## AcAlS3 in C2/m, Te substituting for S (next to 2 Al), 1 in 18
HISS results
calculated maximum gap around the Fermi energy: 2.897 eV
calculated energy separation between the highest filled and lowest empty states: 2.897 eV

## PdCo₂NiGe₂ in P3m1, substitutional manganese on the nickel site (Mn_Ni), on 1 of 6 sublattice sites
DFT (PBEsol) results
a: 3.995 angstrom
c-axis length: 5.282 angstrom
average bond length at the dopant site (11 nearest neighbors): 2.598 angstrom
ΔV/V (per-atom volumes): 1.075 %

## SrCa2Te3 in Immm, (010) surface, 9.6 Å film
hybrid DFT (HSE06) results
calculated lowest direct band-gap energy E_dir: 2.630 eV

## 1T-titanium(IV) sulfide in P-3m1, substitutional palladium on the titanium site (Pd_Ti), on 1 of 9 sublattice sites
DFT (r2SCAN) results
remark: doubtful: it includes the strain energy of another functional's geometry
ΔE_sub: 4.18 eV

## TiRh₆Al₅ in Cmmm, (010) facet, 12.6 Å thick
DFT (PBEsol) results
WF: 4.98 eV

## CmCd₃O₄ in Pm-3m
LDA+U+SOC results
remark: doubtful: it includes the strain energy of another functional's geometry
mixing energy relative to CmO and CdO in the Fm-3m structure: -76.74 meV per atom

## Ca₂PdAl₃ in P6₃/mmc
DFT (r2SCAN) results
volume: 20.1 A^3/atom

## Hf₂TiMoN₂ in Amm2, (010) facet, 14.9 Å thick
DFT (LDA) results
remark: doubtful: it includes the strain energy of another functional's geometry
γ_surf: 2.83 J/m²

## Ga₃AlSe₂S₂ in P3m1
evGW@r2SCAN results
calculated maximum gap around the Fermi energy: 2.342 eV
calculated energy separation between the highest filled and lowest empty states: 2.342 eV

## NdO2 in C2/m, (010) surface, 4.0 Å film
DFT (r2SCAN) results
E_vac − E_CBM: 2.15 eV

## Ca₃AsClBr₂ in P4/mmm, substitutional germanium on the arsenic site (Ge_As), on 1 of 4 sublattice sites
PET-OMat-S+D3(BJ) (machine-learned potential) results
ΔE_sub: 2.36 eV

## FrLiTe in P4/nmm
hybrid DFT (HSE06) results
volume: 36.5 A^3/atom

## V₂Pt₃Se₅Te₅ in Cm, 2D slab, 1 layer thick
r2SCAN+D3(BJ) results
net magnetization: 0.14 Bohr magnetons per atom

## Fe₄Pt₅ in I4/mmm
PET-OMat-S (machine-learned potential) results
volume: 14.3 A^3/atom

## Sr₂Pt₂Sb₃As in Amm2
PET-OMat-S (machine-learned potential) results
heat of formation: -0.76 eV per atom

## GeTe2 in C2/c, (001) surface, 14.4 Å film
hybrid DFT (HSE06) results
remark: doubtful: this k-mesh is coarse for a metal
E_vac − E_CBM: 4.73 eV

## Co4PtNi in Pmm2, (110) surface, 4.1 Å film
DFT (r2SCAN) results
density of states within about 0.2 eV of the Fermi energy: 0.913 states/eV per atom
DOS spin polarization near EF: -62.86 %
largest local spin magnetic moment μ_spin: 2.130 Bohr magnetons

## ilmenite magnesium metatitanate, substitutional chromium on the magnesium site (Cr_Mg), on 1 of 14 sublattice sites
DFT (PBEsol) results
cell spin magnetic moment: 4 Bohr magnetons
largest local spin magnetic moment μ_spin: 2.710 Bohr magnetons

## Mo₂RhCo in P4/mmm, substitutional niobium on the molybdenum site (Nb_Mo), on 1 of 16 sublattice sites
DFT (PBEsol) results
density of states within about 0.4 eV of the Fermi energy: 0.745 states/eV per atom

## ordered Mg₀.₅Zn₀.₅La₂ in P4/mmm, neutral zinc vacancy (V_Zn), 24-site supercell, all Δμ = 0 relative to the elemental phases
hybrid DFT (HSE06) results
remark: doubtful: it includes the strain energy of another functional's geometry
formation enthalpy: 1.21 eV

## TiCo2Al5 in P2/m
HISS results
calculated band-gap energy: 0.00 eV

## Au2GaSn2 in Cmc21
MS-B86bl results
density of states within about 0.2 eV of the Fermi energy: 0.250 states/eV per atom

## TiSnS₂Se₂ in P-3m1, substitutional aluminum on the titanium site (Al_Ti), on 1 of 4 sublattice sites
MS1 results
remark: doubtful: it includes the strain energy of another functional's geometry
ΔE_sub: 2.03 eV

## ordered CdS₀.₆Se₀.₄ in Immm, neutral selenium vacancy (V_Se), 30-site supercell, all Δμ = 0 relative to the elemental phases
hybrid DFT (HSE06) results
remark: doubtful: it includes the strain energy of another functional's geometry
formation enthalpy: 2.49 eV